Simulation summary

| Formula | Symmetry | System | Method | Remark | Result |
|---|---|---|---|---|---|
| α-quartz silicon(IV) oxide | - | H–Sn complex (H_i–Sn_Si), total magnetic moment 1 μB for q = 0 and 0 μB for q = -1 | HSE06 | it has rearranged away from the named sites | mass-weighted displacement ΔQ between the charge states (0/-1) 8.32 amu^½ Å; largest displacement of an atom between the charge states (0/-1) 0.52 Å |
| reaction Ru(C6H6)(chd)* → Ru(cyclo[CH2CHCHCHCHCH])(C6H6)* + H* on Al-terminated RuAl(100) precovered with 16.1 H per nm² | - | 1.61 nm² cell, chd: 1,3-cyclohexadiene | RPBE//rev-vdW-DF2 | DFT didn't follow the whole path; it binds differently on the clean surface | energy of the transition state less that on the clean surface, both relative to the gas 0.75 eV |
| thermal ALD of NiSi from sequential NiCl2 and then Si2H6 pulses on mixed Ni/Si-terminated NiSi(010) (b < a < c axis setting) | - | doses: 10 Pa for 2 s then 100 Pa for 10 s, with 5 s purges | a mean-field microkinetic model on optB88-vdW//rev-vdW-DF2 (worse than guessing on published processes) | this model missed its lab check; growth may be false or begin too cold, as the functionals may put it too far downhill; growth from the precursor alone may be false; some by-products' volatility is assumed; saturation is unsure, as dense layers rebuild the surface; self-limited growth, off the film's composition; the amount may depend on the film's assumed reach | net Ni growth per cycle (100 °C) 24 atoms/nm²; net Si growth per cycle (100 °C) 49 atoms/nm²; net Ni growth per cycle (200 °C) 25 atoms/nm²; net Si growth per cycle (200 °C) 50 atoms/nm² |
| amorphous In-Zn-O with In:Zn = 1:2 | - | O atom (bonded to 2 In and 2 Zn; 3.24 Å from the defect) at an O vacancy (charge +2; the missing O was bonded to 3 Zn; nearest metals Zn at 2.1 Å, Zn at 2.2 Å, Zn at 2.8 Å, Zn at 2.8 Å and Zn at 3.2 Å) | r2SCAN | not checked against measurements; a learned potential made the glass; without the cell's charged background, about 0.2 eV higher per unit of positive charge; with the core hole its sign may differ | initial-state O 1s binding-energy shift (relative to its element's mean in the defect-free film) 0.68 eV; initial-state O 1s binding-energy shift (relative to the same atom without the defect) 0.39 eV |
| amorphous Si3N4 slab with 4.3 F/nm² and 4.3 NH/nm² on its surface | - | C atom (bonded to 3 H and C) of intact adsorbed EtOH, adsorbate coverage of 0.86 per nm² | r2SCAN+rVV10 | one small patch, and a learned potential made the glass; the surface is metastable, as it has a lower form | bond length C-H 1.09 Å; bond length C-C 1.51 Å; height above the adsorbate-free surface's top heavy atom 1.5 Å |
| bare buckled-dimer Si(100)-p(2×2) surface | - | band of the bend of CH bonded to two C and Hf (mixed with the C-C stretch of CH bonded to two C and Hf; antisymmetric deformation of CH3 bonded to N; the highest in wavenumber of 6 such; 2 modes per cell) at the reacting site after the step HfCp(NMe2)3 → Hf(C5H5)(NMe2)2* + NMe2*, cell covering 1.2 square nanometres | r2SCAN+rVV10 | the product may have lower forms | harmonic wavenumber of the band's lowest mode 1453 cm-1; harmonic wavenumber of the band's highest mode 1469 cm-1 |
| cubic scandium(III) oxide | - | H–Zr complex (H_i–Zr_Sc), energetically preferred configuration in each charge state | r2SCAN | not checked against measurements | relaxation volume (charge 0) 4.2 Å³; slope of the formation energy with tensile biaxial strain in the (001) plane (charge 0, minimum over orientations) -58 meV/%; slope of the formation energy with tensile biaxial strain in the (001) plane (charge 0, maximum over orientations) -47 meV/%; slope of the formation energy with tensile strain under uniaxial stress along [110] (charge 0, minimum over orientations) -39 meV/%; slope of the formation energy with tensile strain under uniaxial stress along [110] (charge 0, maximum over orientations) -5 meV/% |
| the reaction PF2* → PF* + F* on Pt(111) | - | - | harmonic transition-state theory on optB88-vdW//rev-vdW-DF2 | the same calculation in rev-vdW-DF2 missed its lab check on barriers | log10 of the forward rate constant in s⁻¹ (200 °C) 0.8; log10 of the forward rate constant in s⁻¹ (300 °C) 2.9; log10 of the forward rate constant in s⁻¹ (400 °C) 4.4; log10 of the backward rate constant in s⁻¹ (300 °C, per site at unit coverages) 11.1 |
| Si at the Ir(111)/α-Al2O3(0001) coincidence interface with Al-terminated α-Al2O3 | - | solute coverage 1 atom per 0.77 nm², 3:1 coincidence cell, 30° rotation, Al2O3 strained -1.1% and -1.1% | RPBE | the same calculation in r2SCAN missed its lab check; an idealized interface, with no sites tried inside the Al2O3; the cell's two interfaces act on each other across the thin layer | Rice-Wang change in the work of separation per solute atom (negative if embrittling) (solute on the Ir fracture surface) 0.68 eV |
| Si(110)/SiO2/HfO2 stack | - | interstitial H (charge -1; 0.3 Å into the amorphous HfO2 from the SiO2/HfO2 interface nearest the channel's lower face; nearest its centre are H at 0.0 Å, Hf at 1.8 Å and O at 2.3 Å) in a stack | PBEsol on HSE06 geometries | atoms' shifts narrowly missed their lab check; one small model of the interface | initial-state Hf 4f binding-energy shift caused by the defect (one atom 3.4 Å from the defect's centre) -0.23 eV; initial-state O 1s binding-energy shift caused by the defect (one atom 3.5 Å from the defect's centre) -0.33 eV; initial-state O 1s binding-energy shift caused by the defect (one atom 3.6 Å from the defect's centre) -0.22 eV; initial-state Si 2p binding-energy shift caused by the defect (one atom 3.6 Å from the defect's centre) -0.19 eV |
| rhombohedral lanthanum aluminum oxide | R-3c | Co incorporated on the Al sublattice (Co_Al), energetically preferred configuration in each charge state | r2SCAN | rough, as the host's stress is far from linear; not checked against measurements | relaxation volume (charge -1, Fermi level at the valence band top) 8.7 Å³; relaxation volume (charge -1, Fermi level at the conduction band bottom) 9.6 Å³ |
| unmodified tantalum (110) | - | ordered monolayer of the alkyne C6H10 (R-C≡CH → RCC* + ½ H2, R = butyl), areal density 5.21 nm⁻², 2-molecule supercell | optB88-vdW on rev-vdW-DF2 geometries | this kind of calculation missed its lab check; such changes were mostly too negative; noisy by about 0.05 eV | change in work function on coating -0.84 eV |
| In-Ga-Zn oxide (amorphous, 1:1:4 metal atomic ratio) | - | O atom (bonded to 1 Ga and 2 Zn at 1.83 to 1.98 Å), defect-free, melt-quenched sample 6 | r2SCAN | such values missed their lab check; a learned potential made the glass | quadrupole coupling C_Q of ¹⁷O 4.74 MHz; field-gradient asymmetry η 0.15 |
| BN | F-43m | Be on B's site next to C on B's site, charge 0, atom: N with 1 C at 1.46 Å, 2 B at 1.56 to 1.57 Å and 1 Be at 1.68 Å, 1.5 Å from the defect | HSE06 ΔSCF on r2SCAN geometries | such values missed their lab check | core-level N 1s binding-energy shift (relative to the perfect crystal) 0.28 eV |
| As dangling bond (backed by two Ga and one As) with S in place of the As near the interface of Al2O3 on As-terminated GaAs(001) | - | 1.2 Å inside GaAs from interface 2, where its bottom As-terminated (001) surface meets Al2O3 | r2SCAN | one site in one model; not checked against measurements | passivation reaction energy (negative if exothermic) exchanging atoms with orthorhombic S8 and grey As (Fermi level at mid-gap of GaAs) -0.21 eV |
| BaTiO3 (perovskite, 8 f.u.) with Y-for-Ti substitution (×1) and interstitial H (×1) | - | stress-free P1 structure, lowest-energy arrangement identified | r2SCAN+rVV10 | not checked against measurements | largest displacement of O from its ideal site 0.32 Å; mean bond length of H 0.975 Å; shortest bond of H 0.975 Å; effective coordination number of H 1 |
| CHC-covered Al/Cu-terminated θ-CuAl2(101) surface | - | 1.41 nm² of surface per periodic cell | rev-vdW-DF2 | the surface itself rearranges | work function (5.7 per nm²) 4.05 eV; mean Bader charge per adsorbate (5.7 per nm²) -2.55 e; work function (8.5 per nm²) 3.54 eV; mean Bader charge per adsorbate (8.5 per nm²) -1.85 e; work function (12.8 per nm²) 3.81 eV; mean Bader charge per adsorbate (12.8 per nm²) -1.37 e |
| amorphous Ga-Zn-O with Ga:Zn = 1:5 | - | O atom (bonded to 1 Ga and 3 Zn; 3.01 Å from the defect) at an O vacancy holding one H (charge +1; as H on metal; the missing O was bonded to 1 Ga and 3 Zn; nearest metals Ga at 1.8 Å, Zn at 2.0 Å, Zn at 2.5 Å, Zn at 2.7 Å and Ga at 3.2 Å) | HSE06 on r2SCAN geometries | such values missed their lab check; a learned potential made the glass | quadrupole coupling C_Q of ¹⁷O 3.94 MHz |
| Al(acac)I2 adsorbed on Al/Cu-terminated η2-CuAl(001) (axes b < c < a) | - | acac: acetylacetonate | detailed balance with unit sticking on optB88-vdW//rev-vdW-DF2 | the same calculation in rev-vdW-DF2 missed its lab check on binding energies; some starts fell apart, so it may be short-lived | log10 of the desorption rate constant in s⁻¹ (200 °C) -7.3; log10 of the desorption rate constant in s⁻¹ (300 °C) -2.5; log10 of the desorption rate constant in s⁻¹ (400 °C) 0.8 |
| hydrogen interstitial close to the amorphous HfO2/amorphous In2O3 interface | - | 3.4 Å from interface 1 in a-HfO2, bonded to 1 O for q = +1 and to 2 Hf for q = -1 | HSE06 | one site in one model; this method missed its lab check | isotropic H-1 hyperfine coupling of the atom with the most spin (charge state 0) 1285.3 MHz |
| ordered PbZr0.5Ti0.5O3 | R3m | Pd incorporated on the Pb sublattice (Pd_Pb), site 3a, first shell 9 × O at 2.77 Å on average, in the dopant's best-case growth limit, with Pd at 0 eV and Pb at -1.25 eV versus their elemental reference phases | r2SCAN with HSE06 band edges | a lower state may be missing; not checked against measurements | formation energy with Fermi level at valence band top (charge 0) 1.13 eV; formation energy with Fermi level at valence band top (charge -1) 3.53 eV; formation energy with Fermi level at valence band top (charge -2) 6.09 eV; formation energy with Fermi level in mid gap 1.13 eV |
| fluorine interstitial close to the amorphous HfO2/amorphous InGaZn4O7 interface | - | host a-HfO2, depth from interface 1: 4.6 Å, bonded neighbors: 2 Hf at q = +1, 3 Hf at q = -1 | TASK | one site in one model; includes a wider rearrangement of the stack; involves a charge at which the stack's own anions bond to each other; its depth differs with its charge; the same calculation in HSE06 missed its lab check | effective correlation energy U (charge 0) 0.02 eV |
| the reaction CH3CH(CH3)OH* → CH3CH(CH2)OH* + H* on Rh(111) precovered with 1.3 hfac per nm² | - | 1.57 nm² cell, hfac: hexafluoroacetylacetonate | rev-vdW-DF2 | this method missed its lab check on clean surfaces' barriers; any barrier to entering the layer is left out | energy of the transition state relative to the gas-phase reactant -0.75 eV |
| hydroxylated m-ZrO2(-111) slab with 4.5 bridge-bonded OH per nm² of surface | - | surface Zr atom (bonded to 6 O, and to F of the adsorbate; 1.2 Å below the adsorbate-free surface's top heavy atom) beside reacted CF2 (split into CHFO (with OH from the slab, on Zr) and F (on Zr)), adsorbate coverage of 0.75 per nm² | r2SCAN+rVV10 | other products may be lower | shortest bond length Zr-O 2.12 Å; longest bond length Zr-O 2.30 Å; bond length Zr-F (to the adsorbate) 2.00 Å |